1. Mn1 O4 V1 (space group Cmcm): r2SCAN magnetization M 0.0 Bohr magnetons per atom
2. Au4 Cs4 Se7 (space group Pmc21), no spin: r2SCAN ρ 6.03 g cm⁻³, crystal binding energy relative to isolated atoms 2.93 eV per atom
3. Ca1 O12 Sr3 Ti4 (space group P4/mmm): HSE06 E_form -3.3 eV per atom
4. Hg1 Sb2 (space group P-3m1): r²SCAN+rVV10 ρ 8.61 g cm⁻³, E_compound − E_competing phases 41 meV/atom, crystal binding energy relative to isolated atoms 2.07 eV per atom, DOS at the Fermi level 0.32 per eV per atom
5. Mg1 Sc2 Te4 (space group C2/m): HSE06 calculated band-gap energy 1.1 eV
6. WC-type VN(21-31) surface: r2SCAN surface energy per unit area 3.5 J/m2
7. Fe3Co (space group P4/mmm): r2SCAN volume 12 Å³ per atom
8. Mo1 Si24 Ta11 (space group C2), isolated Mo impurity: r2SCAN solution energy E_sol of the solute -1.15 eV, E_sol(dopant) at the solubility limit 0.26 eV, dopant relaxation volume -3.1 Å^3, E_b (solute–vacancy) 0.18 eV